{"formula": "LaAg4Sn", "sg": "F-43m", "xc": "PBEsol+D3", "density of states within about 0.4 eV of the Fermi level [states/eV per atom]": 0.500}
{"formula": "V5RuSi2", "sg": "P-4m2", "case": "Ge substituting for Si, 1 in 8", "xc": "r²SCAN+SOC", "density of states within about 0.4 eV of the Fermi level [states/eV per atom]": 0.554}
{"formula": "Ba2CaPd3Bi4", "sg": "P-4m2", "case": "neutral Pd vacancy (5-fold site), 30-atom cell", "xc": "OFR2", "density of states within about 0.4 eV of the Fermi level [states/eV per atom]": 0.511}
{"formula": "Pt5PdTe6S6", "sg": "Cm", "xc": "r²SCAN+D3(BJ)", "density of states within about 0.4 eV of the Fermi level [states/eV per atom]": 0.234, "energy of mixing from Pt5PdS12 and Pt5PdTe12 in the C2/m structure [meV/atom]": 56.22}
{"formula": "TiNbW2N4", "sg": "Amm2", "case": "neutral N interstitial, 24-atom cell", "xc": "MS-PBEl", "density of states within about 0.4 eV of the Fermi level [states/eV per atom]": 0.227}
{"formula": "CaRhP", "sg": "P213", "xc": "r2SCAN meta-GGA", "density of states within about 0.4 eV of the Fermi level [states/eV per atom]": 0.283}
{"formula": "SrMg8Ir4", "sg": "I4/mmm", "case": "neutral B at an interstitial site (B_i), periodic cell with 52 atoms", "xc": "GGA-PBEsol", "remark": "doubtful: the cells may differ in a second way, such as a distortion that only some of them made, so their differences needn't come from the stated change", "density of states within about 0.4 eV of the Fermi level [states/eV per atom]": 0.596}
{"formula": "Mo8P5", "sg": "Pm", "case": "neutral Mo vacancy (site 3 of 8), 26-atom cell", "xc": "r²SCAN+SOC", "density of states within about 0.4 eV of the Fermi level [states/eV per atom]": 0.587}